With HSE06 on r2SCAN geometries, we obtain for a Ga atom (bonded to 4 O; 2.45 Å from the defect) at interstitial H (charge -1; as H on metal; nearest metals Ga at 1.5 Å, Ga at 2.5 Å, Zn at 2.8 Å, Ga at 3.3 Å and Ga at 3.4 Å) in amorphous InGaZnO4 of low density (5.53 g/cm³) (remark: such values missed their lab check; a learned potential made the glass; usually not the lowest form at this charge; includes a lasting rearrangement of the glass) a gallium-71 quadrupolar coupling C_Q of 12.2 MHz.